Computed values

1. PbZnO<sub>2</sub> (010) surface (P2<sub>1</sub>/m, #11), 5.5 Å film: DFT (r2SCAN) average distance from each atom to its closest neighbor 1.919 Å, slab thickness between the outermost nuclei 3.669 Å, shortest interatomic distance 1.755 Å
2. trigonal Pt₂SSeTe₂ (11-20) (P3m1), t_film = 7.8 Å: DFT (PBEsol) average distance from each atom to its closest neighbor 2.468 Å, slab thickness between the outermost nuclei 6.225 Å, shortest interatomic distance 2.280 Å